| compound | case | method | remark | result |
|---|---|---|---|---|
| Si-F scission by OH⁻ (aq., Si(SiH3)3-F cluster for post-halogen-etch Si) | no further explicit waters, etchant at 1 mol/L, associative path | LC-ωPBE-D3(BJ)/SMD//B3LYP-D4 | this method missed its lab check; with so few waters the separated reactants lie too high, so the etchant seems too reactive | Gibbs energy barrier at 25 °C (largest rise from the reactants or any minimum reached first) 25.1 kJ/mol; log10 of the Eyring rate per bond in s⁻¹ (25 °C, 1 mol/L of etchant) 8.4 |
| Si-H cleavage by HF(aq) in Si(OH)3-H | 3 extra explicit H2O, [etchant] = 1 M, associative alternative to the lowest pathway found | PBE0-D3(BJ)/SMD//B3LYP-D4 | this method missed its lab check | Gibbs energy barrier at 25 °C (largest rise from the reactants or any minimum reached first) 71.3 kJ/mol |
| reaction Si(GeH3)2(OH)-H + F⁻ (Si-H cleavage, aqueous, SiGe cluster model) | with 3 extra explicit water molecules and 1 M etchant, via an associative route | PBE0-D3(BJ)/SMD//B3LYP-D4 | this method missed its lab check; rough, as its top isn't a saddle | Gibbs energy barrier at 25 °C (largest rise from the reactants or any minimum reached first) 89.3 kJ/mol; log10 of the Eyring rate per bond in s⁻¹ (25 °C, 1 mol/L of etchant) -2.8 |
| Ge wet-etch step modeled by Ge-Ge cleavage of the GeF3-GeH3 cluster with F⁻(aq) | 3 extra explicit H2O, [etchant] = 1 M, associative alternative to the lowest pathway found | ωB97M-V/C-PCM//B3LYP-D4 | this method missed its lab check; rough, as a constrained structure stands in for a saddle; ωB97M-V's barriers for Ge and SiGe are far above those from measured etch rates | Gibbs energy barrier at 25 °C (largest rise from the reactants or any minimum reached first) 141.3 kJ/mol |
| the aqueous cleavage of the Si-O bond of Si(OSiH3)(OH)2-OH (a cluster model of SiO2) by HF with H3O⁺ | 3 further explicit waters, etchant at 1 mol/L, its parts already together, associative path | ωB97M-V/C-PCM//B3LYP-D4 | this method missed its lab check | Gibbs energy barrier at 25 °C (largest rise from the reactants or any minimum reached first) 72.3 kJ/mol; log10 of the Eyring rate per bond in s⁻¹ (25 °C, 1 mol/L of preassociated etchant) 0.1 |
| H3PO4-assisted aqueous Si–N bond hydrolysis at Si(OH)2-NH in the cyclic silicon nitride cluster model Si(OH)2NH(SiH2NH)2 | explicit solvation by 3 further H2O, 1 mol/L etchant, second pathway other than the lowest identified, proceeding associatively | ωB97M-V/C-PCM//B3LYP-D4 | this method missed its lab check; ωB97M-V's Si-N barriers are far below those from measured etch rates | Gibbs energy barrier at 25 °C (largest rise from the reactants or any minimum reached first) 46.3 kJ/mol |
| the aqueous cleavage of the Si-Ge bond of SiH2F-GeH3 (a cluster model of SiGe) by HF | 3 further explicit waters, etchant at 1 mol/L, associative path | DLPNO-CCSD(T)/CBS//B3LYP-D4 plus ωB97M-V/SMD solvation | this method missed its lab check; ωB97M-V's barriers for Ge and SiGe are far above those from measured etch rates | Gibbs energy barrier at 25 °C (largest rise from the reactants or any minimum reached first) 78.1 kJ/mol; log10 of the Eyring rate per bond in s⁻¹ (25 °C, 1 mol/L of etchant) -0.9 |
| aqueous cleavage of the Ge-N bond of Ge(OH)3-NHGeH3 (a cluster model of germanium oxynitride) by H3PO4 | with 3 extra explicit water molecules and 1 M etchant, via an associative route | ωB97M-V/C-PCM//B3LYP-D4 | this method missed its lab check | Gibbs energy barrier at 25 °C (largest rise from the reactants or any minimum reached first) 41.9 kJ/mol; log10 of the Eyring rate per bond in s⁻¹ (25 °C, 1 mol/L of etchant) 5.4 |
| the aqueous cleavage of the Ge-O bond of GeH(GeH3)2-OH (a cluster model of germanium) by H3PO4 | 3 further explicit waters, etchant at 1 mol/L, associative path | r2SCAN-D4/SMD//B3LYP-D4 | this method missed its lab check; rough, as its top isn't a saddle | Gibbs energy barrier at 25 °C (largest rise from the reactants or any minimum reached first) 49.4 kJ/mol; log10 of the Eyring rate per bond in s⁻¹ (25 °C, 1 mol/L of etchant) 4.1 |
| HF-aided B-O hydrolysis step in the aqueous etching of borosilicate glass (cluster model B(OH)2-OSi(OH)3) | with 3 extra explicit water molecules and 1 M etchant, via an associative route | ωB97M-V/SMD//B3LYP-D4 | this method missed its lab check | Gibbs energy barrier at 25 °C (largest rise from the reactants or any minimum reached first) 55.9 kJ/mol; log10 of the Eyring rate per bond in s⁻¹ (25 °C, 1 mol/L of etchant) 3.0; log10 of the second-order Eyring rate constant per bond in L mol⁻¹ s⁻¹ (25 °C, dilute limit) 3.0 |
| the aqueous cleavage of the Si-Ge bond of SiH2(GeH3)-GeH3 (a cluster model of SiGe) by OH⁻ with N(CH3)4⁺ | 3 further explicit waters, etchant at 1 mol/L, its parts already together, associative path | LC-ωPBE-D3(BJ)/SMD//B3LYP-D4 | this method missed its lab check; a structure keeps a stray imaginary mode; the vibrations don't confirm a saddle; ωB97M-V's barriers for Ge and SiGe are far above those from measured etch rates | Gibbs energy barrier at 25 °C (largest rise from the reactants or any minimum reached first) 51.8 kJ/mol; log10 of the Eyring rate per bond in s⁻¹ (25 °C, 1 mol/L of preassociated etchant) 3.7 |
| reaction in water of the H2PO4⁻ anion with the silicon nitride model compound SiF3-NHSiH3 to break the Si–N bond | 3 extra explicit H2O, [etchant] = 1 M, associative alternative to the lowest pathway found | r2SCAN-D4/SMD//B3LYP-D4 | this method missed its lab check; ωB97M-V's Si-N barriers are far below those from measured etch rates | Gibbs energy barrier at 25 °C (largest rise from the reactants or any minimum reached first) 34.7 kJ/mol |
| aqueous cleavage of the Si-O bond of Si(OH)3-OH by acetic acid | with 3 extra explicit water molecules and 1 M etchant, via an associative route | PBE0-D3(BJ)/SMD//B3LYP-D4 | this method missed its lab check | Gibbs energy barrier at 25 °C (largest rise from the reactants or any minimum reached first) 65.5 kJ/mol; log10 of the Eyring rate per bond in s⁻¹ (25 °C, 1 mol/L of etchant) 1.3 |
| aqueous-phase hydrolysis of the Si-N linkage by water in the Si(CH3)(OH)2-NHSiH3 cluster representing SiCN | neat H₂O, 3 added explicit H₂O, associative route other than the lowest-lying one located | PBE0-D3(BJ)/SMD//B3LYP-D4 | this method missed its lab check; ωB97M-V's Si-N barriers are far below those from measured etch rates | Gibbs energy barrier at 25 °C (largest rise from the reactants or any minimum reached first) 98.8 kJ/mol |
| Si–N scission of a water-solvated silicon nitride cluster (Si(OH)F2-NHSiH3) by HF in combination with the H3O⁺ cation | associative mechanism, 3 additional explicit waters, preformed etchant complex at 1 mol/L | LC-ωPBE-D3(BJ)/SMD//B3LYP-D4 | this method missed its lab check; ωB97M-V's Si-N barriers are far below those from measured etch rates | Gibbs energy barrier at 25 °C (largest rise from the reactants or any minimum reached first) 52.8 kJ/mol; log10 of the Eyring rate per bond in s⁻¹ (25 °C, 1 mol/L of preassociated etchant) 3.5 |
| the aqueous cleavage of the Si-Si bond of Si(SiH3)2(OH)-SiH3 (a cluster model of silicon) by HF | 6 further explicit waters, etchant at 1 mol/L, associative path | ωB97M-V/SMD//B3LYP-D4 | this method missed its lab check | Gibbs energy barrier at 25 °C (largest rise from the reactants or any minimum reached first) 93.4 kJ/mol; log10 of the Eyring rate per bond in s⁻¹ (25 °C, 1 mol/L of etchant) -3.6; log10 of the second-order Eyring rate constant per bond in L mol⁻¹ s⁻¹ (25 °C, dilute limit) -3.6 |
| Ge–Si bond cleavage in Ge(SiH3)(OH)2-SiH3 (a cluster model of SiGe) by F⁻ in aqueous solution | with 2 extra explicit water molecules and 1 M etchant, via an associative route | ωB97M-V/C-PCM//B3LYP-D4 | this method missed its lab check; ωB97M-V's barriers for Ge and SiGe are far above those from measured etch rates | Gibbs energy barrier at 25 °C (largest rise from the reactants or any minimum reached first) 96.2 kJ/mol; log10 of the Eyring rate per bond in s⁻¹ (25 °C, 1 mol/L of etchant) -4.1 |
| H3PO4-assisted B-N hydrolysis step in aqueous etching of SiBN (modeled by the B(OH)2-NHSiH3 cluster) | with 3 extra explicit water molecules and 1 M etchant, via an associative route | PBE0-D3(BJ)/SMD//B3LYP-D4 | this method missed its lab check | Gibbs energy barrier at 25 °C (largest rise from the reactants or any minimum reached first) 59.8 kJ/mol; log10 of the Eyring rate per bond in s⁻¹ (25 °C, 1 mol/L of etchant) 2.3 |
| Sn-O bond breaking by HF(aq) in SnO2 modeled as a Sn(OH)3-OSn(OH)3 cluster | 1 M etchant, 4 extra explicit solvent waters, competing path to the lowest found, bond from metal to incoming group forms first | LC-ωPBE-D3(BJ)/SMD//B3LYP-D4 | this method missed its lab check; the metal has fewer neighbors than in many solids, so may react far more easily than its film; the metal may hold too few waters; ωB97M-V's barriers on metals are below measured ones; forms with a further bridge, which can be much lower, were left out | Gibbs energy barrier at 25 °C (largest rise from the reactants or any minimum reached first) 60.8 kJ/mol |
| aqueous oxidation of the Si-Si bond of SiH(GeH3)(SiH3)-SiH3 (a cluster model of SiGe) by HO2⁻ | 3 extra explicit H2O, [etchant] = 1 M, multistep oxidation pathway | ωB97M-V/SMD//B3LYP-D4 | this method missed its lab check | Gibbs energy barrier at 25 °C (largest rise from the reactants or any minimum reached first) 48.1 kJ/mol; log10 of the Eyring rate per bond in s⁻¹ (25 °C, 1 mol/L of etchant) 4.4; log10 of the second-order Eyring rate constant per bond in L mol⁻¹ s⁻¹ (25 °C, dilute limit) 4.4 |
| aqueous cleavage of the Si-H bond of Si(SiH3)(PH2)(OH)-H (a cluster model of silicon with phosphorus) by F⁻ | 3 extra explicit H2O, [etchant] = 1 M, associative alternative to the lowest pathway found | PBE0-D3(BJ)/SMD//B3LYP-D4 | this method missed its lab check | Gibbs energy barrier at 25 °C (largest rise from the reactants or any minimum reached first) 80.2 kJ/mol |
| the aqueous cleavage of the Si-Ge bond of Si(OSiH3)(GeH3)2-GeH3 (a cluster model of SiGe under its native oxide) by water | 3 further explicit waters, in pure water, direct path with no adduct | ωB97M-V/SMD//B3LYP-D4 | this method missed its lab check; ωB97M-V's barriers for Ge and SiGe are far above those from measured etch rates | Gibbs energy barrier at 25 °C (largest rise from the reactants or any minimum reached first) 86.2 kJ/mol; log10 of the Eyring rate per bond in s⁻¹ (25 °C, in pure water) -2.3 |
| aqueous cleavage of the Sb-O bond of Sb(OH)2-OSb(OH)2 (a cluster model of the native oxide of a III-V compound of Sb) by acid hydrolysis with H3O⁺ | 3 extra explicit H2O, [etchant] = 1 M, associative alternative to the lowest pathway found | PBE0-D3(BJ)/SMD//B3LYP-D4 | this method missed its lab check; rough, as a constrained structure stands in for a saddle; probably too high, as the hydronium must stay beside the bond | Gibbs energy barrier at 25 °C (largest rise from the reactants or any minimum reached first) 20.7 kJ/mol |
| aqueous-phase Si–O bond scission in the SiO2 model cluster Si(OH)3-OSiH3 by H2O with the assistance of ethylenediamine (EDA) | 3 extra explicit H2O, [etchant] = 1 M, associative alternative to the lowest pathway found | PBE0-D3(BJ)/SMD//B3LYP-D4 | this method missed its lab check | Gibbs energy barrier at 25 °C (largest rise from the reactants or any minimum reached first) 57.7 kJ/mol |
| Zn-O bond cleavage in Zn(OH)(H2O)2-OSn(OH)3 (a cluster model for In, Ga, Zn or Sn oxides such as IGZO or ITO) by aqueous HCl | 3 additional explicit water molecules, 1 M preassociated etchant, incoming ligand binds to the metal first | ωB97M-V/SMD//B3LYP-D4 | this method missed its lab check; the metal has fewer neighbors than in many solids, so may react far more easily than its film; the metal may hold too few waters; ωB97M-V's barriers on metals are below measured ones; forms with a further bridge, which can be much lower, were left out | Gibbs energy barrier at 25 °C (largest rise from the reactants or any minimum reached first) 21.2 kJ/mol; log10 of the Eyring rate per bond in s⁻¹ (25 °C, 1 mol/L of preassociated etchant) 9.1 |
| Ge–Si bond oxidation in GeHF2-SiH3 (SiGe cluster model) by aqueous H2O2 | 3 extra explicit H2O, [etchant] = 1 M, multistep oxidation, not the lowest path found | ωB97M-V/C-PCM//B3LYP-D4 | this method missed its lab check; rough, as a constrained structure stands in for a saddle; ωB97M-V's barriers for Ge and SiGe are far above those from measured etch rates | Gibbs energy barrier at 25 °C (largest rise from the reactants or any minimum reached first) 95.1 kJ/mol |
| water attack facilitated by H3PO4(aq) on the SiN_x model cluster Si(NH2)3-NH2 with rupture of the Si–N bond | with 3 extra explicit water molecules and 1 M etchant, via an associative route | LC-ωPBE-D3(BJ)/SMD//B3LYP-D4 | this method missed its lab check; ωB97M-V's Si-N barriers are far below those from measured etch rates | Gibbs energy barrier at 25 °C (largest rise from the reactants or any minimum reached first) 37.2 kJ/mol; log10 of the Eyring rate per bond in s⁻¹ (25 °C, 1 mol/L of etchant) 6.3 |
| hydrolytic B-O cleavage of B(OH)2-OSi(OH)3 (a cluster representing borosilicate glass) by aqueous acid (H3O⁺) | with 3 extra explicit water molecules and 1 M etchant, via an associative route | LC-ωPBE-D3(BJ)/SMD//B3LYP-D4 | this method missed its lab check; probably too high, as the hydronium must stay beside the bond | Gibbs energy barrier at 25 °C (largest rise from the reactants or any minimum reached first) 78.1 kJ/mol; log10 of the Eyring rate per bond in s⁻¹ (25 °C, 1 mol/L of etchant) -0.9 |
| aqueous cleavage of the Ga-O bond of Ga(OH)2(H2O)-OZn(OH)(H2O)2 (a cluster model of an oxide of In, Ga, Zn or Sn, such as IGZO or ITO) by oxalic acid | 3 additional explicit H₂O, etchant at 1 mol L⁻¹, path starting with binding of the new group at the metal center | LC-ωPBE-D3(BJ)/SMD//B3LYP-D4 | this method missed its lab check; rough, as its top isn't a saddle; the metal has fewer neighbors than in many solids, so may react far more easily than its film; the metal may hold too few waters; ωB97M-V's barriers on metals are below measured ones; forms with a further bridge, which can be much lower, were left out | Gibbs energy barrier at 25 °C (largest rise from the reactants or any minimum reached first) 40.9 kJ/mol; log10 of the Eyring rate per bond in s⁻¹ (25 °C, 1 mol/L of etchant) 5.6 |
| aqueous-phase hydrolysis of the Ge-Si linkage by water in the GeH(SiH3)F-SiH3 cluster representing SiGe | in pure water, 3 extra waters treated explicitly, direct reaction without adduct formation, not the most favorable pathway found | ωB97M-V/SMD//B3LYP-D4 | this method missed its lab check; ωB97M-V's barriers for Ge and SiGe are far above those from measured etch rates | Gibbs energy barrier at 25 °C (largest rise from the reactants or any minimum reached first) 167.5 kJ/mol |
| the aqueous cleavage of the Ga-O bond of GaF2(H2O)-OGa(OH)2(H2O) (a cluster model of Ga2O3) by water | 3 further explicit waters, in pure water, hydrolysis | ωB97M-V/SMD//B3LYP-D4 | this method missed its lab check; the metal has fewer neighbors than in many solids, so may react far more easily than its film; the metal may hold too few waters; ωB97M-V's barriers on metals are below measured ones; forms with a further bridge, which can be much lower, were left out | Gibbs energy barrier at 25 °C (largest rise from the reactants or any minimum reached first) 41.5 kJ/mol; log10 of the Eyring rate per bond in s⁻¹ (25 °C, in pure water) 5.5 |
| the aqueous cleavage of the Si-Si bond of Si(SiH3)(PH2)(OH)-SiH3 (a cluster model of silicon with phosphorus) by F⁻ | 3 further explicit waters, etchant at 1 mol/L, associative path | PBE0-D3(BJ)/SMD//B3LYP-D4 | this method missed its lab check | Gibbs energy barrier at 25 °C (largest rise from the reactants or any minimum reached first) 73.5 kJ/mol; log10 of the Eyring rate per bond in s⁻¹ (25 °C, 1 mol/L of etchant) -0.1 |